Q: What does r²SCAN+rVV10 with HSE06 band edges give for an oxygen dopant on a tellurium site (OTe) in tetragonal BaTe3 (barium telluride) (P-42_1m, #113) (atomic position 4e: 0.2, 0.7, 0.5) (remark: further charges may be stable)?
A: The (2+/0) defect level above the top of the valence band is 0.17 eV, the (2+/0) defect level below the bottom of the conduction band is 1.32 eV, the (0/2−) defect level above the top of the valence band is 1.10 eV and the (0/2−) defect level below the bottom of the conduction band is 0.39 eV.

Q: What does hybrid DFT (HSE06) give for the chlorine–lithium complex (ClO–LiGa) in beta-Ga2O3?
A: The (1+/0) defect level above the top of the valence band is 1.03 eV, the donor ionization energy (1+/0) is 3.15 eV, the acceptor ionization energy (0/1−) is 1.32 eV and the (0/1−) defect level below the bottom of the conduction band is 2.87 eV.

Q: What does hybrid DFT (HSE06) give for a bismuth-site vacancy (VBi) in monoclinic BiIn2GaS6 (bismuth indium gallium sulfide) (P2_1/m, #11) (remark: further charges may be stable)?
A: The (3+/1+) defect level above the top of the valence band is 0.34 eV, the (3+/1+) defect level below the bottom of the conduction band is 2.38 eV, the (1+/1−) defect level above the top of the valence band is 1.51 eV, the (1+/1−) defect level below the bottom of the conduction band is 1.21 eV, the (1−/3−) defect level above the top of the valence band is 1.51 eV and the (1−/3−) defect level below the bottom of the conduction band is 1.21 eV.

Task: estimate the DD-RSH-CAM result for Li on Mg's site in Mg2OSe (Pmmn) (site 2a at 0.25 0.25 0.17).
Answer: acceptor ionization energy (0/1−) 0.05 eV and (0/1−) defect level below the bottom of the conduction band 4.23 eV

Task: estimate the hybrid DFT (HSE06) result for a magnesium dopant on a gallium site (MgGa) in monoclinic Ga4SiO8 (C2/m, #12) (on the 4i (0.24, 0, 0.64) site) (remark: further charges may be stable).
Answer: acceptor ionization energy (0/1−) 0.74 eV and (0/1−) defect level below the bottom of the conduction band 3.86 eV

Task: estimate the hybrid DFT (HSE06) result for an indium-site vacancy (VIn) in epsilon-In2S3 (remark: further charges may be stable).
Answer: (3+/1+) defect level above the top of the valence band 0.80 eV, (3+/1+) defect level below the bottom of the conduction band 0.59 eV, (1+/1−) defect level above the top of the valence band 1.35 eV, (1+/1−) defect level below the bottom of the conduction band 0.04 eV, (1−/3−) defect level above the top of the valence band 1.38 eV and (1−/3−) defect level below the bottom of the conduction band 0.01 eV

Q: What does hybrid DFT (HSE06) give for a nitrogen dopant on an oxygen site (NO) in orthorhombic KNa2BO3 (Pmmn, #59) (4f position, fractional coordinates 0.54, 0.25, 0.66)?
A: The acceptor ionization energy (0/1−) is 3.15 eV and the (0/1−) defect level below the bottom of the conduction band is 1.53 eV.

Q: What does DFT (r2SCAN) give for the carbon–hydrogen complex (C_{O}–H_{i}) in bixbyite In2O3 (Ia-3, #206)?
A: The (1+/1−) defect level above the top of the valence band is 1.66 eV.

Task: estimate the r²SCAN+rVV10 with HSE06 band edges result for a nitrogen dopant on an oxygen site (NO) in β-TeO2 (8c position, (x, y, z) = (0.14, 0.17, 0.97)).
Answer: acceptor ionization energy (0/1−) 1.00 eV and (0/1−) defect level below the bottom of the conduction band 2.29 eV

Q: What does DD-RSH-CAM give for a nitrogen dopant on a selenium site (NSe) in monoclinic K2AgAs3Se6 (P2_1/c, #14) (atomic position 4e: 0.22, 0.09, 0.92)?
A: The (1+/0) defect level above the top of the valence band is 0.13 eV, the donor ionization energy (1+/0) is 2.44 eV, the acceptor ionization energy (0/1−) is 0.85 eV and the (0/1−) defect level below the bottom of the conduction band is 1.72 eV.

Q: What does r²SCAN with HSE06 band edges give for a hydrogen interstitial (H_{i}) in tetragonal CuAl3P2Se2 (P-4m2, #115)?
A: The (1+/1−) defect level above the top of the valence band is 0.79 eV and the (1+/1−) defect level below the bottom of the conduction band is 1.11 eV.

Q: What does hybrid DFT (HSE06) give for the gallium–lithium complex (Ga_{Si}–Li_{i}) in α-quartz SiO2 (remark: Ga_Si–Li_i(-2) can rearrange into a lower defect; the host may rearrange around Ga_Si–Li_i(-2); some electrons of Ga_Si–Li_i(-2) may be the host's own; Ga_Si–Li_i can rearrange into a lower defect)?
A: The (0/2−) defect level above the top of the valence band is 7.42 eV and the (0/2−) defect level below the bottom of the conduction band is 0.36 eV.

Q: What does r²SCAN+rVV10 with HSE06 band edges give for I on Se's site in γ-GaSe (R3m) (site 3a at 0 0 0.29)?
A: The (1+/0) defect level above the top of the valence band is 1.27 eV, the donor ionization energy (1+/0) is 0.57 eV, the acceptor ionization energy (0/1−) is 1.29 eV and the (0/1−) defect level below the bottom of the conduction band is 0.56 eV.

Q: What does DFT (r2SCAN) give for the vacancy–hydrogen complex (V_{O}–H_{i}) in monoclinic ordered Hf0.5Zr0.5O2 (Pc, #7) (ordered alloy)?
A: The (1−/2−) defect level above the top of the valence band is 4.29 eV and the (2−/3−) defect level above the top of the valence band is 4.62 eV.

Task: estimate the r²SCAN with HSE06 band edges result for a carbon dopant on a phosphorus site (CP) in monoclinic ordered ZnSiAs0.5P1.5 (C2, #5) (on the 2b lattice site at 0, 0.74, 0.5).
Answer: acceptor ionization energy (0/1−) 0.04 eV and (0/1−) defect level below the bottom of the conduction band 1.86 eV

Q: What does hybrid DFT (HSE06) give for a scandium-on-tellurium antisite (ScTe) in tetragonal Sc2TeO6 (P4_2/mnm, #136)?
A: The (2−/3−) defect level above the top of the valence band is 1.28 eV and the (2−/3−) defect level below the bottom of the conduction band is 3.07 eV.

Task: estimate the hybrid DFT (HSE06) result for the calcium–titanium complex (CaAl–TiAl) in alpha-Al2O3 (R-3c, #167).
Answer: (2+/1+) defect level above the top of the valence band 0.32 eV, (2+/1+) defect level below the bottom of the conduction band 7.79 eV, (1+/0) defect level above the top of the valence band 0.67 eV, donor ionization energy (1+/0) 7.44 eV, acceptor ionization energy (0/1−) 4.61 eV and (0/1−) defect level below the bottom of the conduction band 3.49 eV

Q: What does hybrid DFT (HSE06) give for a niobium dopant on a hafnium site (NbHf) in monoclinic Sr2Hf3O8 (strontium hafnium oxide) (C2/m, #12) (Wyckoff site 4h, x = 0, y = 0.26, z = 0.5)?
A: The (1+/0) defect level above the top of the valence band is 3.91 eV, the donor ionization energy (1+/0) is 2.04 eV, the acceptor ionization energy (0/1−) is 4.78 eV, the (0/1−) defect level below the bottom of the conduction band is 1.17 eV, the (1−/2−) defect level above the top of the valence band is 5.57 eV and the (1−/2−) defect level below the bottom of the conduction band is 0.38 eV.

Task: estimate the hybrid DFT (HSE06) result for a fluorine dopant on a sulfur site (FS) in cubic ordered Cd0.75Zn0.25S (P-43m, #215) (remark: further charges may be stable).
Answer: (1+/1−) defect level above the top of the valence band 2.28 eV and (1+/1−) defect level below the bottom of the conduction band 0.05 eV

Q: What does DD-RSH-CAM give for a copper-site vacancy (VCu) in orthorhombic CuHg2AlTe4 (copper mercury aluminum telluride) (Pmn2_1, #31)?
A: The acceptor ionization energy (0/1−) is 0.03 eV and the (0/1−) defect level below the bottom of the conduction band is 1.28 eV.

Q: What does hybrid DFT (HSE06) give for C on N's site in Ca2GeSiN4 (I-4)?
A: The (3+/2+) defect level above the top of the valence band is 0.98 eV, the (3+/2+) defect level below the bottom of the conduction band is 4.03 eV, the acceptor ionization energy (0/1−) is 1.81 eV and the (0/1−) defect level below the bottom of the conduction band is 3.20 eV.

Q: What does DD-RSH-CAM give for a sulfur-site vacancy (VS) in triclinic ordered Sb2Se0.75S2.25 (P-1, #2) (on the 2i (0.48, 0.81, 0.21) site) (remark: further charges may be stable)?
A: The (2+/0) defect level above the top of the valence band is 1.04 eV and the (2+/0) defect level below the bottom of the conduction band is 0.62 eV.

Task: estimate the DD-RSH-CAM result for a carbon dopant on an oxygen site (CO) in tetragonal TbPO4 (I4_1/amd, #141) (remark: further charges may be stable; 4f levels left out).
Answer: acceptor ionization energy (0/1−) 5.68 eV, (0/1−) defect level below the bottom of the conduction band 4.32 eV, (1−/2−) defect level above the top of the valence band 6.66 eV and (1−/2−) defect level below the bottom of the conduction band 3.33 eV

Task: estimate the hybrid DFT (HSE06) result for interstitial Mg in Mg2Pt3O8 (C2/m) (remark: further charges may be stable).
Answer: (2+/1+) defect level above the top of the valence band 1.36 eV and (2+/1+) defect level below the bottom of the conduction band 1.68 eV